First-principles data

DFT (LDA) gives Zr8Co3Ni [P422] (remark: doubtful: it includes the strain energy of another functional's geometry) an energy relative to the composition-weighted average of Zr2Co and Zr2Ni in their I4/mcm forms of -1.140 meV per atom.